First-principles data

crystal	space group	system	theory	bulk modulus [GPa]
Hf₇AlN₂	Fm3̄m, #225	on the lattice of Ti7AlN2	HSE06	364